PBE gives monoclinic intermetallic Ag₂CuSn (P2₁/m, No. 11) an electronic density of states near the Fermi level (within about 0.2 eV) of 0.247 states/eV per atom.
PBE gives the (110) surface of zinc-blende ZnSe (F-43m) (4.1 Å film) a computed Eg^dir of 2.397 eV. Experiment gives ZnSe (F-43m) a band gap of 2.7 eV (p-type).
PBE predicts that a film with its surfaces parallel to the (10-10) planes of zirconium mononitride (about 8 Å thick, with phosphorus in place of the outermost nitrogen) has an electronic density of states near the Fermi level (within about 0.2 eV) of 0.458 states/eV per atom.
LDA gives a (100)-oriented surface of monoclinic sodium aurate (C2/m, No. 12) (6.0 Å slab) an electron affinity of 5.02 eV.